DFT results

* SrInAsO (P63mc), electrons: r2SCAN with spin–orbit coupling Seebeck coefficient at 300 K (doping 1e+18 per cm³) -257 μV/K, Seebeck coefficient at 300 K (doping 1e+19 per cm³) -96 μV/K, Seebeck coefficient at 300 K (doping 1e+20 per cm³) -30 μV/K
* Ag₆ClF₃Mo₂O₇ (P3m1), holes: HSE06 with spin–orbit coupling Seebeck coefficient at 300 K (doping 1e+18 per cm³) 644 μV/K, Seebeck coefficient at 300 K (doping 1e+19 per cm³) 446 μV/K, Seebeck coefficient at 300 K (doping 1e+20 per cm³) 254 μV/K, Seebeck coefficient at 300 K (doping 1e+21 per cm³) 79 μV/K